Stillinger-Weber (force field) run on Zn4S3Se (P3m1), +3.6% shear strain between [0001] and [1-100] finished: E_strained − E_unstrained = 2.388 meV atom⁻¹, shearing stress (τ) = 1.081 GPa
MACE-MPA-0 (machine-learned potential) run on Co3Ni4Cu (P3m1), -3% biaxial strain in the (10-10) plane, other dimensions held finished: E_strained − E_unstrained = 30.57 meV atom⁻¹, ⟨σ∥⟩ (tension positive) = -16.16 GPa
rev-vdW-DF2 run on GeSe2Sn, freestanding sheet, in-plane εxx = εyy = +1.5% finished: E_strained − E_unstrained = 2.592 meV atom⁻¹, mean in-plane stress (σxx + σyy)/2 (negative in compression) = 1.356 N/m
PET-MAD-S 1.6 (machine-learned potential) run on 6H-SiC (P63mc), +0.5% uniaxial strain along [11-20] finished: E_strained − E_unstrained = 0.344 meV atom⁻¹, uniaxial normal stress (compression negative) = 2.116 GPa
MACE-MPA-0 (machine-learned potential) run on C11b MoSi2, (110) biaxial strain, ε = -0.75% finished: E_strained − E_unstrained = 2.780 meV atom⁻¹, ⟨σ∥⟩ (tension positive) = -4.436 GPa
DFT (PBEsol) run on NaLi5P2 (P3m1), -2% biaxial strain in the (0001) plane finished: E_strained − E_unstrained = 4.548 meV atom⁻¹, ⟨σ∥⟩ (tension positive) = -2.179 GPa
DFT (PBEsol) run on Ni2RuSi6 (P-3m1), (0001) biaxial strain, ε = +2.4% (remark: doubtful) finished: E_strained − E_unstrained = 13.41 meV atom⁻¹
PET-OMat-S (machine-learned potential) run on Ti2NbGe6 (C222), -3% biaxial strain in the (010) plane finished: E_strained − E_unstrained = 28.77 meV atom⁻¹, ⟨σ∥⟩ (tension positive) = -9.786 GPa
PET-OMat-S (machine-learned potential) run on LaMnSi2 (Cmcm), under biaxial strain of -3% in the (100) plane, other dimensions fixed finished: E_strained − E_unstrained = 26.69 meV atom⁻¹, ⟨σ∥⟩ (tension positive) = -8.194 GPa
PET-MAD-S 1.6 (machine-learned potential) run on Au2PdPt (P2/m), -1.5% uniaxial strain parallel to [100] finished: E_strained − E_unstrained = 1.095 meV atom⁻¹, uniaxial normal stress (compression negative) = -1.486 GPa
r2SCAN+D3(BJ) run on AlGaSSe (P3m1), (0001) biaxial strain, ε = +2.4% finished: E_strained − E_unstrained = 10.61 meV atom⁻¹, ⟨σ∥⟩ (tension positive) = 2.989 GPa
PET-OMat-S (machine-learned potential) run on Ge2SiSn (P3m1), (0001) biaxial strain, ε = -1.5% finished: E_strained − E_unstrained = 4.572 meV atom⁻¹, ⟨σ∥⟩ (tension positive) = -1.932 GPa
PET-OMat-S (machine-learned potential) run on S2Se2SnZr, freestanding sheet, εxx = +2%, other strain components zero, x ∥ shortest lattice vector finished: E_strained − E_unstrained = 3.064 meV atom⁻¹, uniaxial membrane stress (negative in compression) = 1.161 N/m
PET-OMAD-S+D3(BJ) (machine-learned potential) run on Hf3O8Zr (Amm2), (100) biaxial strain, ε = +0.8% finished: E_strained − E_unstrained = 1.363 meV atom⁻¹, ⟨σ∥⟩ (tension positive) = 2.445 GPa
DFT (PBEsol) run on LiNbO3-type MgO3Si, -2.4% uniaxial strain parallel to [1-100] finished: E_strained − E_unstrained = 6.291 meV atom⁻¹, uniaxial normal stress (compression negative) = -10.03 GPa
MACE-MPA-0 (machine-learned potential) run on Ba2TiSnO6 (Pmm2), +2.4% biaxial strain in the (100) plane, other dimensions held finished: E_strained − E_unstrained = 12.92 meV atom⁻¹, ⟨σ∥⟩ (tension positive) = 5.715 GPa